DFT results

r2SCAN run on Zn3O (P3m1) finished: volume = 13.5 Å³/atom